Computed values

orthorhombic TaNiP2 (Pnma, No. 62)
functional: DFT-r2SCAN
density: 9.18 g/cm³
energy above competing phases: 8 meV/atom
cohesive energy: 5.57 eV/atom
states at Fermi level: 0.26 per eV per atom

orthorhombic Gd2Tl3Sn3 (Pmmm, No. 47), (0 0 1)-oriented surface
functional: DFT-r2SCAN
remark: on the GdSn side of (001), next to Gd and Sn
barrier to splitting adsorbed H2 in r2SCAN: 0.78 eV
barrier to splitting gaseous H2 in r2SCAN: 0.59 eV
energy of H2's fragments side by side in r2SCAN: 0.35 eV
transition-state energy for splitting H2 in r2SCAN: 0.59 eV

hexagonal Zr5AlSb3 (P63/mcm, No. 193), interstitial oxygen
functional: DFT-r2SCAN
binding energy of one added O atom: 2.64 eV
volume that one added O atom takes up: 8.5 Å³
change of the cell's net moment with one O atom added: 0.00 μB

Th2OsSb (P21/m)
functional: r²SCAN+rVV10
density: 11.92 g/cm³
energy above competing phases: 6 meV/atom
cohesive energy: 6.72 eV/atom
states at Fermi level: 0.69 per eV per atom

rhombohedral copper(I) ferrite, (01-12)-oriented surface
functional: r²SCAN+U
ionization potential: 5.4 eV

monoclinic ordered Zr0.5Ti0.5O2 (P2/c, No. 13), spin polarization neglected
functional: r²SCAN+rVV10
density: 5.34 g/cm³
cohesive energy: 7.29 eV/atom
measured: Zr0.5Ti0.5O2 (orthorhombic, Pbcn): density 5.15 g/cm³ (theoretical density from unit cell)

YCu4Si2 (Cmmm), (131) surface
functional: DFT-r2SCAN
work function: 4.5 eV

monoclinic CsMo2TcS3 (P21/m, No. 11), (1 0 0)-oriented surface
functional: the study of adsorption in BEEF-vdW (on RPBE's structures)
spread of the adsorption energy of H over BEEF-vdW's ensemble: 0.11 eV
spread of the adsorption energy of S over BEEF-vdW's ensemble: 0.10 eV
spread of the adsorption energy of H less that of S over BEEF-vdW's ensemble: 0.10 eV